Crystal	Space group	System	Functional	Remark	Result
Au2 Ba1 Cu3	P6/mmm, hexagonal	-	r²SCAN	-	phonon-limited basal-plane resistivity at room temperature 27.93 μΩ cm; phonon contribution to the c-axis resistivity at room temperature 9.600 μΩ cm; e-ph coupling constant 0.414; conduction-electron mean free path at room temperature 8.487 nm
Ni4 Yb1 Zn1	F-43m, cubic	-	LDA	doubtful; 4f moments left out	magnetic moment per atom 0.00 μB/atom
ordered In0.2Al0.8Sb	I-4, tetragonal	-	LDA	doubtful	electron effective mass 0.16 m_0
Al5 C3 N1	P63mc, hexagonal	biaxially strained by -1.5% in the (10-10) plane	PBEsol	-	lowest zone-centre optic mode frequency (negative when imaginary) 80.78 cm-1; relative permittivity ε_r (electronic contribution, averaged over directions) 7.217; long-wavelength index of refraction (isotropic average) 2.686